Computed values

When an O atom (bonded to 2 Ga and 1 Zn; 2.88 Å from the defect) at an O vacancy holding one H (charge +1; as H on metal; the missing O was bonded to 1 Ga and 3 Zn; nearest metals Zn at 1.6 Å, Ga at 2.3 Å, Zn at 2.5 Å, Ga at 3.0 Å and Zn at 3.2 Å) in amorphous indium gallium zinc oxide with an atomic ratio of In:Ga:Zn = 1:3:6 is calculated with HSE06 on r2SCAN geometries (remark: such values missed their lab check; a learned potential made the glass), the ¹⁷O quadrupolar coupling constant C_Q is 3.42 MHz.

When an O atom (bonded to 2 Ga and 1 Zn; 2.94 Å from the defect) at an O vacancy (charge 0; the missing O was bonded to 1 Ga and 3 Zn; nearest metals Zn at 1.6 Å, Ga at 1.6 Å, Zn at 1.8 Å, Ga at 3.0 Å and Zn at 3.0 Å) in amorphous Ga-Zn oxide (Ga:Zn = 1:1) is calculated with LAK on r2SCAN geometries (remark: such values missed their lab check; a learned potential made the glass), the ¹⁷O quadrupolar coupling constant C_Q is 5.23 MHz.

We ran HSE06 on r2SCAN geometries on an O atom (bonded to 3 Ga; 3.56 Å from the defect) at an O vacancy holding one H (charge +1; as H on metal; the missing O was bonded to 3 Ga; nearest metals Ga at 1.9 Å, Ga at 2.0 Å, Ga at 2.3 Å, Ga at 3.4 Å and Ga at 3.4 Å) in amorphous oxide of Ga and Zn in the atomic ratio 5:1 (remark: such values missed their lab check; a learned potential made the glass) and found that its ¹⁷O quadrupolar coupling constant C_Q is 3.33 MHz.

We ran LAK on r2SCAN geometries on an O atom (bonded to 2 In and 2 Ga; 2.51 Å from the defect) at an O vacancy (charge +2; the missing O was bonded to 1 In, 2 Ga and 1 Zn; nearest metals In at 2.3 Å, Zn at 2.4 Å, Ga at 2.6 Å, Ga at 2.7 Å and Ga at 3.1 Å) in amorphous indium gallium zinc oxide with an atomic ratio of In:Ga:Zn = 3:2:1 (remark: such values missed their lab check; a learned potential made the glass) and found that its ¹⁷O quadrupolar coupling constant C_Q is -1.64 MHz.

We ran r2SCAN meta-GGA on an O atom (bonded to 4 In; 2.56 Å from the defect) at an O vacancy (charge +2; the missing O was bonded to 4 In; nearest metals In at 2.2 Å, In at 2.4 Å, In at 2.6 Å, Ga at 2.7 Å and In at 2.8 Å) in amorphous indium gallium zinc oxide with an atomic ratio of In:Ga:Zn = 2:3:1 (remark: such values missed their lab check; a learned potential made the glass) and found that its ¹⁷O quadrupolar coupling constant C_Q is -2.69 MHz and its quadrupole asymmetry parameter η is 0.74.

We ran LAK on r2SCAN geometries on an O atom (bonded to 2 Ga and 1 Zn; to 1 In, 2 Ga and 1 Zn without the defect; 3.48 Å from the defect) at an O vacancy (charge 0; the missing O was bonded to 2 In, 1 Ga and 1 Zn; nearest metals In at 1.8 Å, Zn at 1.9 Å, In at 2.3 Å, Zn at 3.2 Å and Ga at 3.2 Å) in amorphous In-Ga-Zn oxide (In:Ga:Zn = 1:3:2) (remark: such values missed their lab check; a learned potential made the glass; includes a lasting rearrangement of the glass) and found that its ¹⁷O quadrupolar coupling constant C_Q is 3.75 MHz.

We ran HSE06 on r2SCAN geometries on an O atom (neighbours Ga at 1.85 Å (which has 3 O), Zn at 2.01 Å (4 O), In at 2.33 Å (5 O), In at 2.46 Å (6 O); 2.61 Å from the defect) at an O vacancy holding one H (charge -1; as H on metal; the missing O was bonded to 1 Ga and 3 Zn; nearest metals Ga at 1.8 Å, Zn at 1.9 Å, Zn at 2.5 Å, Zn at 2.9 Å and Zn at 3.3 Å) in amorphous indium gallium zinc oxide with an atomic ratio of In:Ga:Zn = 2:1:3 (remark: such values missed their lab check; a learned potential made the glass; it may ionize in a larger cell; metals trap two of the electrons, and in HSE06 such forms are almost never as stable as charge +1) and found that its ¹⁷O quadrupolar coupling constant C_Q is 3.87 MHz and its quadrupole asymmetry parameter η is 0.06.

We ran r2SCAN meta-GGA on an O atom (bonded to 4 In; 2.98 Å from the defect) at interstitial H (charge -1; as a hydroxyl; nearest metals In at 2.5 Å, Ga at 2.7 Å, In at 2.8 Å, In at 2.8 Å and In at 3.1 Å) in amorphous oxide of In and Ga in the atomic ratio 3:1 (remark: such values missed their lab check; a learned potential made the glass; metals trap two of the electrons, and in HSE06 such forms are almost never as stable as charge +1) and found that its ¹⁷O quadrupolar coupling constant C_Q is 2.63 MHz and its quadrupole asymmetry parameter η is 0.28.

When an O atom (bonded to 3 Ga; 3.43 Å from the defect) at an O vacancy (charge 0; the missing O was bonded to 3 Ga; nearest metals Ga at 2.1 Å, Ga at 2.1 Å, Ga at 2.3 Å, Ga at 3.0 Å and Ga at 3.2 Å) in non-crystalline Ga2O3 is calculated with LAK on r2SCAN geometries (remark: such values missed their lab check; a learned potential made the glass), the ¹⁷O quadrupolar coupling constant C_Q is 6.01 MHz.

We ran LAK on r2SCAN geometries on an O atom (bonded to 2 In and 2 Ga; 3.52 Å from the defect) at an O vacancy holding one H (charge -1; as H on metal; the missing O was bonded to 1 In and 2 Ga; nearest metals Ga at 1.7 Å, Ga at 1.9 Å, In at 2.2 Å, In at 3.2 Å and Ga at 3.5 Å) in amorphous oxide of In and Ga in the atomic ratio 1:2 (remark: such values missed their lab check; a learned potential made the glass; the structure isn't a minimum in HSE06; metals trap two of the electrons, and in HSE06 such forms are almost never as stable as charge +1; the sign means little, as η is near 1) and found that its ¹⁷O quadrupolar coupling constant C_Q is -2.89 MHz.

When an O atom (bonded to 2 In and 1 Zn; 3.24 Å from the defect) at an O vacancy holding one H (charge -1; as H on metal; the missing O was bonded to 4 In; nearest metals In at 2.0 Å, In at 2.0 Å, In at 2.5 Å, In at 2.5 Å and Zn at 3.4 Å) in amorphous indium gallium zinc oxide with an atomic ratio of In:Ga:Zn = 10:1:1 is calculated with HSE06 on r2SCAN geometries (remark: such values missed their lab check; a learned potential made the glass; it may ionize in a larger cell; metals trap two of the electrons, and in HSE06 such forms are almost never as stable as charge +1), the ¹⁷O quadrupolar coupling constant C_Q is 4.41 MHz.

We ran HSE06 on r2SCAN geometries on an O atom (bonded to 1 In and 2 Ga at 1.86 to 2.12 Å) in amorphous In-Ga oxide (In:Ga = 1:5) (defect-free, quenched sample 7) (remark: such values missed their lab check; a learned potential made the glass) and found that its ¹⁷O quadrupolar coupling constant C_Q is 4.70 MHz.

When an O atom (bonded to 2 In and 2 Zn at 1.92 to 2.18 Å) in amorphous oxide of In and Zn in the atomic ratio 1:2 (melt-quench model no. 6, without defects) is calculated with HSE06 on r2SCAN geometries (remark: such values missed their lab check; a learned potential made the glass; the sign means little, as η is near 1), the ¹⁷O quadrupolar coupling constant C_Q is -1.34 MHz.

When an O atom (bonded to 1 In and 3 Zn; 3.33 Å from the defect) at interstitial H (charge -1; as a hydroxyl; nearest metals In at 2.6 Å, Zn at 2.7 Å, In at 2.7 Å, Zn at 2.9 Å and Zn at 2.9 Å) in amorphous oxide of In and Zn in the atomic ratio 1:3 is calculated with r2SCAN meta-GGA (remark: such values missed their lab check; a learned potential made the glass; it may ionize in a larger cell; metals trap two of the electrons, and in HSE06 such forms are almost never as stable as charge +1; includes a lasting rearrangement of the glass; the sign means little, as η is near 1), the ¹⁷O quadrupolar coupling constant C_Q is 2.32 MHz and the quadrupole asymmetry parameter η is 0.90.

When an O atom (bonded to 2 Ga and 1 Zn at 1.85 to 2.04 Å) in amorphous oxide of Ga and Zn in the atomic ratio 1:2 (melt-quench model no. 4, without defects) is calculated with r2SCAN meta-GGA (remark: such values missed their lab check; a learned potential made the glass), the ¹⁷O quadrupolar coupling constant C_Q is 4.94 MHz and the quadrupole asymmetry parameter η is 0.39.

When an O atom (bonded to 3 In at 2.06 to 2.15 Å) in amorphous oxide of In and Ga in the atomic ratio 2:1 (melt-quench model no. 6, without defects) is calculated with HSE06 on r2SCAN geometries (remark: such values missed their lab check; a learned potential made the glass), the ¹⁷O quadrupolar coupling constant C_Q is 3.84 MHz.